Cs2KSnF8 (P2/m) was studied in DFT-r2SCAN, where its convex hull distance ΔE_hull equals 74 meV/atom, its cohesive energy equals 3.74 eV per atom, its volumetric mass density equals 3.76 g/cm^3 and its formation energy with SOC equals -2.698 eV per atom.